Computed values

PBEsol run on TiO2 (anatase, 8 f.u.) with Ti partially replaced by 4 In and 4 Sb, energetically most favorable arrangement found, stress-free cell (I-4m2), referred to ideal anatase axes with a ≤ b, mechanically clamped single-domain response at 0 K (remark: the same calculation in r2SCAN+rVV10 missed its lab check) finished: ⟨εs⟩ = 10.7, static dielectric constant along a = 11.3, static εr along b = 11.3, static k value in the c direction = 9.54
r2SCAN+rVV10 with PBEsol's Born charges and ε∞ run on oxygen-deficient Al-doped rutile TiO2 (2 Ti-site Al and 1 O vacancy in 8 f.u.), lowest-energy configuration found, (110) film under -2% biaxial strain, space group Cm, ideal rutile axes with a ≤ b, single domain at 0 K and constant strain (remark: this method missed its lab check; undoped rutile TiO2 comes out much too soft) finished: ⟨εs⟩ = 26.6, out-of-plane ε(0) = 23.7, static dielectric constant along a = 22.0, static εr along b = 22.0, static k value in the c direction = 36.0